r2SCAN+rVV10 gives the reaction La-O + H2O → La-OH + H-O of one molecule with one La-O bond in La₂O₃ with an amorphous structure (at one 2.45 Å bond picked for a low transition state, with the attacked La bonded to 6 O, and the leaving O to 4 La at angles of 91°, 102° and 152° to the bond, in the product) (remark: a learned potential made the glass; other bonds change too; the attacked bond doesn't fully break) a distance of the departing oxygen atom from the attacked lanthanum atom of 2.64 Å, a La–O distance (attacked atom to the molecule's O) of 2.65 Å, a r(O_mol···H_transferred) of 1.62 Å and an O···H distance (leaving atom to transferred atom) of 1.01 Å.